Computed values

| Crystal | Symmetry | Theory | Magnetic moment [μB per atom] |
|---|---|---|---|
| Li2FeW2O8 | P-1 | r²SCAN+U | 0.00 |
| tetragonal Hf$_{2}$CrPt$_{9}$ | P4/mmm, No. 123 | r²SCAN | 0.27 |
| Mn2FePt5 | Cmmm | r²SCAN | 0.57 |
| monoclinic PbIn$_{2}$NpBr$_{8}$ | P2/m, No. 10 | r²SCAN+rVV10 | 0.00 |
| Co2Ni5Pd | Immm | r²SCAN | 0.96 |
| rhombohedral Cs$_{2}$NbV$_{3}$F$_{12}$ | R$\bar{3}$m, No. 166 | r²SCAN+U | 0.56 |
| Mn2CuSnGe | Pmma | r²SCAN | 0.00 |
| Li3HfV2Se6 | C2/m | r²SCAN | 0.00 |